{"formula": "Mo6NiTe8", "sg": "#1", "xc": "r2SCAN", "3d-projected electron count per Ni site in the occupied bands": 8.9, "centroid of the occupied Ni 3d PDOS (EF = 0) [eV]": -1.71, "4d-projected electron count per Mo site in the occupied bands": 5.3, "centroid of the occupied Mo 4d PDOS (EF = 0) [eV]": -2.36, "5s-projected electron count per Te site in the occupied bands": 1.8, "centroid of the occupied Te 5s PDOS (EF = 0) [eV]": -11.48}